First-principles data

| Crystal | Case | Method | Remark | Result |
|---|---|---|---|---|
| hcp Ru(10-10) dosed at random with C to 7.6 atoms/nm² and then annealed | mean of 2 samples, cut with its top layer 0.78 Å above the next, 92 Å² surface cell | r²SCAN + Boltzmann transport | this method missed its lab check | diffuse scattering fraction 1 - p (0 for specular scattering) 0.776; ⟨Δρ·d⟩ per surface, average over current directions, thick film 5.25 μΩ cm nm; one surface's contribution to (ρ − ρ0)d in a thick film with current along [1-210] 6.92 μΩ cm nm; one surface's contribution to (ρ − ρ0)d in a thick film with current along [0001] 3.58 μΩ cm nm |
| initially adsorbate-free p(2×2) asymmetric-dimer Si(100) slab with Cl added at an areal density of 10.2 nm⁻² | one impact of a neutral 25 eV Ar atom, incident along the normal, aimed at a point 0.1 Å from the middle of the widest gap between the top atoms, on a line that passes 0.29 Å from Cl 1.1 Å below the top and 0.60 Å from Si 3.0 Å below the top, slab at 0 K, at the moment of the greatest force on the projectile | r²SCAN+rVV10 on r²SCAN geometries | not checked against measurements; one trajectory, not a mean | E_pot relative to the resting slab plus the isolated projectile 13.09 eV |
| electron-induced fragmentation of a free Sn(NH2) molecule into a singly charged tin cation, neutral NH2 and 2 outgoing electrons | - | B2GP-PLYP-D3(BJ)//ωB97X-D3(BJ) | not checked against measurements | thermodynamic threshold energy at 0 K 10.09 eV |
| clean W(110) vs. a-Si3N4, σ(NH2) = 4.3 nm⁻², σ(NH) = 4.3 nm⁻² | initial uptake of MoOF4 after the inhibitor (dimethylamino)trimethylsilane (100 Pa; a layer with a one-molecule gap in each cell wherever it stays), p_precursor = 10 Pa | transition-state theory on rev-vdW-DF2//r²SCAN+rVV10 (no better than guessing on published processes) | this method missed its lab check on sticking probabilities; first steps on ideal surfaces, not a film's selectivity; one patch of a glass that a learned potential made; the slab has a lower form; this approach missed its lab check on selectivity; uptake on W(110) may be too high | log10(R_W(110)/R_Si3N4) for uptake at 250 °C 0.0; log10(R_W(110)/R_Si3N4) for uptake at 400 °C 0.1; log10(R_W(110)/R_Si3N4) for uptake at 550 °C 0.2 |
| one Mo atom on free-standing pristine monolayer h-BN, at 2% biaxial tension | - | RPBE on r²SCAN+rVV10 geometries | the same calculation in r2SCAN+rVV10 missed its lab check | binding energy at the most stable site, relative to the free atom (positive = bound) -0.13 eV; ETS − E_free atom for penetration through the sheet 5.19 eV |
| CH3C(CH3)NCHC adsorbate on NiSi2(111), Si-terminated | - | rev-vdW-DF2 | - | minimum adsorbate–surface C–Si distance 1.81 Å; minimum adsorbate–surface C–Ni distance 1.95 Å; minimum adsorbate–surface N–Si distance 1.94 Å; max. C-C bond length (adsorbate) 1.50 Å; maximum C-N bond length within the adsorbate 1.41 Å |
| isolated Y⁰–Ba⁰ atom pair | lowest-energy state found, with respect to the isolated atoms | scalar-relativistic CCSD(T) | not checked against measurements | interatomic potential at 1.4 Å 66.33 eV; interatomic potential at 1.5 Å 46.59 eV; interatomic potential at 1.6 Å 32.89 eV; interatomic potential at 1.8 Å 16.25 eV; interatomic potential at 2 Å 7.987 eV; interatomic potential at 2.6 Å 0.922 eV |
| the gas-phase dissociation AcOMe⁻ (in loosely held pieces) → CH3OC(O)CH2 + H⁻ | parent molecule: methyl acetate | ωB97M-V//ωB97X-D3(BJ) | not checked against measurements; the ion is at best metastable | energy of dissociation at 0 K 3.05 eV |